First-principles data

Formula	System	Method	Remark	Result
clean ruthenium (0001) surface	reaction HfCp(NMe2)3 → C11H22HfN3* + H* (by C-H scission; HfCp(NMe2)3 = (cyclopentadienyl)tris(dimethylamido)hafnium) at a full inhibitor layer of hexanethiol (bound by HexSH → C6H13S* + ½ H2; 5.7 per nm²), A = 1.57 nm² per cell	optB88-vdW//r²SCAN+rVV10	not checked against measurements; from a constrained structure, not a true saddle; the inhibitors move aside, over an unknown barrier	transition-state level, with the zero of energy at the separated reactants 7.49 eV; activation energy from the adsorbed state 8.14 eV; inhibitor-induced shift in transition-state energy (inhibited minus uninhibited surface, each at its best site) 9.66 eV
zincblende SiGe	(V_Ge + F_i) complex, an ordered alloy, charge -1, spin 1, about Cs symmetry, nucleus: F with 1 Si at 1.63 Å, part of the defect, 2.84 Å from the atom with the most spin	DD-PBE0 on HSE06 geometries	rough, as it's sensitive to the k-mesh	isotropic ¹⁹F hyperfine coupling constant -1.16 MHz; anisotropic ¹⁹F hyperfine constant b (A∥ = a + 2b) -4.88 MHz
CHOH(ads) on Si-terminated MoSi2(112), tetragonal phase	-	RPBE//rev-vdW-DF2	the same calculation in rev-vdW-DF2 missed its lab check; the surface itself rearranges	ΔE_form with CH4, H2O and H2 gases as the energy reference 1.97 eV
amorphous InGaO_x (In/Ga = 1/1)	Ga atom (bonded to 4 O; 3.69 Å from the defect) at an O vacancy (charge +2; the missing O was bonded to 4 In; nearest metals In at 2.1 Å, In at 2.2 Å, In at 2.5 Å, In at 2.7 Å and Ga at 3.7 Å)	HSE06 on r²SCAN geometries	such values missed their lab check; a learned potential made the glass	⁷¹Ga quadrupole coupling constant (C_Q) 14.0 MHz
fivefold-coordinated site on the α-AlF3 (01-12) surface	ligand transfer F* + SiCl4 → Cl* + SiFCl3, which hands Cl to a top Al atom (originally bonded to 5 F), surface area of 1.92 nm² per cell	ωB97M-V//r²SCAN+rVV10	not checked against measurements; the ligand ends on another atom	ΔE_r from isolated reactants to desorbed products -0.21 eV; desorption energy of the product molecule 0.43 eV
O-deficient orthorhombic Pca2_1 HfO2 with uncompensated vacancies on 1.56% of the O sites	(111) film at +2% biaxial strain, Hf32O63 cell, lowest unconstrained path found for polarization reversal in 32 formula units	r²SCAN+rVV10	the saddle is unconfirmed	volume per cation at the transition state 33.46 Å3; calculated bandgap energy (at the transition state) 2.05 eV
product complex of the gas-phase ligand exchange Rh(acac)(cod) + Si2H6 → RhH(cod) + CH3C(O)CHC(CH3)OSiH2SiH3	singlet; acac: acetylacetonate, cod: 1,5-cyclooctadiene	ωB97X-D3(BJ)	-	distance between the Rh and O atoms whose bond is broken in the reaction 3.29 Å; MBO of the Rh–O bond that breaks in the reaction 0.00; distance between the Si and H atoms whose bond is broken in the reaction 1.90 Å; MBO of the Si–H bond that breaks in the reaction 0.33; rhodium–hydrogen distance for the bond that the reaction forms 1.59 Å; Mayer bond order of the Rh–H bond formed in the reaction 0.62
adsorbate-free Cu(111)	C atom (bonded to 2 H, C and I) of intact adsorbed EtI, adsorption density 1.14 nm⁻²	r²SCAN on r²SCAN+rVV10 geometries	-	Q_Bader of C (ground state) -0.14 e; atoms-in-molecules (AIM) charge on C with the core vacancy present and its charge counted -1.11 e; Bader electrons gained by the adsorbate upon core-hole creation (overestimates the charge transfer) 0.96
freestanding (110)-oriented tetragonal Hf0.5Zr0.5O2 (P42/nmc) thin film with a thickness of 6 cation layers	orientation given for a 3.6 Å × 3.6 Å × 5.2 Å cell, alternating hafnium and zirconium planes, biaxial strain ε = -1.5%, bare surfaces	r²SCAN+rVV10	not checked against measurements	bulk energy difference ΔE (equally strained parent crystal minus unstrained monoclinic P21/c) 117.2 meV per cation
gas-phase reaction InMe2(NEtMe) → InMe2(NHMe) + C2H4	-	ωB97M(2)//PBE0-D3(BJ)	not checked against measurements	enthalpy of reaction at 298 K 81.5 kJ mol⁻¹
SiCl3OC(CH3)(CHC(CH3)(O)) adsorbed at the Ni/Si-terminated (111) face of NiSi	-	r²SCAN+rVV10//rev-vdW-DF2	the same calculation in rev-vdW-DF2 missed its lab check on binding energies; a lower, chelated state may have been missed	ΔG of adsorption at 200 °C and a pressure of 10 Pa, harmonic adsorbate model -0.84 eV; ΔG of adsorption at 300 °C and a pressure of 10 Pa, harmonic adsorbate model -0.53 eV; ΔG of adsorption at 400 °C and a pressure of 10 Pa, harmonic adsorbate model -0.22 eV
amorphous InGaZnO4 with 7.7 oxygen atoms per nm² of its clean surface exchanged for chlorine at 2 Cl per O	removal of one surface atom as GaCl3(g), surface area of 1.16 nm² per cell	HSE06//r²SCAN+rVV10	not checked against measurements; a rebuilt layer, which a real surface needn't reach; an upper bound; one patch of a glass that a learned potential made	lowest-energy removal cost among the sites examined, any ligands taken off the surface 1.00 eV